Q: What does r²SCAN give for a rhombohedral LiO₂V(11-20) slab (R-3m) (8.3 Å thick) (remark: doubtful: the gap is so narrow that the bands may be crossed or inverted)?
A: The calculated minimum vertical band gap is 0.127 eV.

Task: estimate the LDA result for 1T-CoTe₂ (remark: doubtful: it includes the strain energy of another functional's geometry).
Answer: formation energy from the elements -0.19 eV/atom
In experiments on CoTe2 (Pnnm), the formation enthalpy is -19.5 kcal/mol (measured at 603-723 K, corrected to 298 K with estimated heat capacity change, emf cell).

Q: What does PBE give for a tetragonal LaSbTe(100) slab (P4/nmm) (6.5 Å thick)?
A: The N(E) within ~0.2 eV of EF is 0.765 states/eV per atom.

Task: estimate the PBE result for a Mn atom occupying a Zr lattice site (Mn(Zr)) (site 1 of 2) in monoclinic ordered Hf₀.₂₅Zr₀.₅Ti₀.₂₅Si (Pm) (1 out of 8).
Answer: N(E) within ~0.4 eV of EF 0.396 states/eV per atom, spin polarisation of the electronic states near the Fermi level 8.01 %, total magnetic moment per cell 2.905 μ_B and largest atomic spin magnetic moment 2.871 μ_B

Q: What does PBEsol give for a La atom occupying a Sr lattice site (La(Sr)) in hexagonal Pd₅Sr (P6/mmm) (doped with 25% lanthanum)?
A: The N(E) within ~0.4 eV of EF is 0.811 states/eV per atom.

Q: What does PBE give for a tetragonal Cu₂HfSc(110) slab (P4/mmm) (4.5 Å thick) (remark: doubtful: it includes the strain energy of another functional's geometry)?
A: The specific surface energy is 1.47 J/m2.

Q: What does MS2 give for monoclinic ordered CsYHgSe₁.₅S₁.₅ (Cm) (remark: doubtful: it includes the strain energy of another functional's geometry)?
A: The energy of mixing ΔE_mix (reference states: CsYHgSe₃ and CsYHgS₃, both in space group Cmcm) is 5.521 meV per atom.

Task: estimate the PBE result for fcc Ag.
Answer: average electron speed at the Fermi level 13.90 10⁵ m/s

Task: estimate the r2SCAN+rVV10 result for a tetragonal LaO₄V(110) slab (10.5 Å thick).
Answer: electron affinity 4.21 eV

Task: estimate the PBE result for a neutral missing O atom (v(O)) (next to 1 Ir, 1 Ti and 1 W) in orthorhombic Ir₂O₈TiW (Immm) (24-atom simulation cell).
Answer: N(E) within ~0.4 eV of EF 0.210 states/eV per atom

Q: What does MS2 give for antifluorite Li₂O (remark: doubtful: it includes the strain energy of another functional's geometry)?
A: The formation energy from the elements is -1.82 eV/atom.
In experiments on it, the formation enthalpy is -597.9 kJ/mol (cubic, 298.15 K).

Q: What does PBE give for monoclinic ordered Mg₀.₅Zn₀.₅O (Cm)?
A: The energy of mixing ΔE_mix (reference states: ZnO and MgO, both in space group P63mc) is -7.578 meV per atom.

Task: estimate the PBEsol result for an In atom occupying a Mg lattice site (In(Mg)) (site 1 of 2) in tetragonal ordered Mg₀.₆Zn₀.₄O (I4/mmm) (1 out of 15).
Answer: calculated largest gap near EF 1.734 eV and calculated energy gap between occupied and unoccupied states 0.000 eV

Task: estimate the PBE result for a neutral Li self-interstitial (Liᵢ) in rhombohedral ordered LiTa₀.₅Nb₀.₅O₃ (R3) (40-atom simulation cell).
Answer: calculated largest gap near EF 3.111 eV and calculated energy gap between occupied and unoccupied states 0.000 eV

Q: What does r²SCAN give for a hexagonal Gd₂O₃(0001) slab (P-3m1) (17.3 Å thick)?
A: The magnetic moment per atom is 2.80 μB per atom.

Q: What does PBEsol give for a neutral Bi self-interstitial (Biᵢ) in cubic BiF₆Na (Fm-3m) (32-atom simulation cell) (remark: doubtful)?
A: The total magnetic moment per cell is 0.222 μ_B and the largest atomic spin magnetic moment is 0.013 μ_B.

Q: What does PBEsol give for the (100) surface of BiCuSeO (P4/nmm) (7.8 Å film)?
A: The calculated minimum vertical band gap is 0.496 eV.

Task: estimate the PBEsol result for a neutral In vacancy in InBPAs (P3m1) (36-atom cell).
Answer: N(E) within ~0.4 eV of EF 0.150 states/eV per atom

Q: What does PBEsol give for a neutral H interstitial defect (Hᵢ) in hausmannite (Mn₃O₄) (28-atom simulation cell) (remark: doubtful: the moment doesn't fit the electron count, so bands are partly filled on this k-mesh)?
A: The total magnetic moment per cell is 12.7 μ_B and the largest atomic spin magnetic moment is 3.515 μ_B.

Q: What does r²SCAN give for an orthorhombic ordered PtGe₀.₅Si₀.₅(100) slab (Pmn2₁) (7.3 Å thick)?
A: The specific surface energy is 1.39 J/m2.

Q: What does PBE+D4 give for the (10-10) surface of wurtzite BP (P63mc) (16.5 Å film)?
A: The ionization potential (IP) is 5.00 eV.

Task: estimate the PBE result for a neutral Te self-interstitial (Teᵢ) in moncheite (PtTe₂) (27-atom simulation cell).
Answer: N(E) within ~0.4 eV of EF 0.463 states/eV per atom

Q: What does r²SCAN give for an As atom occupying a Se lattice site (As(Se)) in trigonal Ge₂SeSnTe₂ (P3m1) (1 out of 4) (remark: doubtful: it includes the strain energy of another functional's geometry)?
A: The substitutional energy is 0.74 eV.

Task: estimate the PBE result for WMoN2 (Imm2).
Answer: a-axis lattice constant 2.871 Å, b 5.750 Å and lattice parameter c 4.973 Å

Task: estimate the r2SCAN+D3(BJ) result for a S atom occupying a N lattice site (S(N)) (site 5 of 6) in trigonal Al₂Ga₃InN₆ (P3m1) (1 out of 18).
Answer: calculated largest gap near EF 0.970 eV and calculated energy gap between occupied and unoccupied states 0.000 eV

Task: estimate the revPBE result for Zr substituting for Hf in Hf3GeO8 (P-43m) (1 in 6).
Answer: calculated largest gap near EF 4.045 eV and calculated energy gap between occupied and unoccupied states 4.045 eV

Q: What does PBEsol give for a tetragonal AgHf₂(001) slab (I4/mmm) (5.9 Å thick)?
A: The specific surface energy is 2.95 J/m2.

Q: What does PBEsol give for orthorhombic ordered LiGaTe₀.₅Se₁.₅ (Fmm2)?
A: The average volume per atom is 24.4 Å³/atom.

Task: estimate the r²SCAN result for a free-standing 2D crystal of GaSb₃Se₄Te₂.
Answer: a-axis lattice constant 4.031 Å, b 7.265 Å and vertical distance between the top and bottom atoms 6.760 Å

Task: estimate the PBEsol result for a Ga atom occupying a Ge lattice site (Ga(Ge)) in orthorhombic ordered Ge₀.₅Si₀.₅O₂ (C222₁) (1 out of 4).
Answer: calculated largest gap near EF 4.209 eV and calculated energy gap between occupied and unoccupied states 0.000 eV

Task: estimate the r²SCAN result for an orthorhombic Ge₄NbTi(110) slab (F222) (8.6 Å thick).
Answer: work function φ 4.10 eV

Task: estimate the r2SCANh result for orthorhombic ordered Hf₀.₅Zr₀.₂₅Ti₀.₂₅O₂ (Pmm2).
Answer: calculated largest gap near EF 3.299 eV and calculated energy gap between occupied and unoccupied states 3.299 eV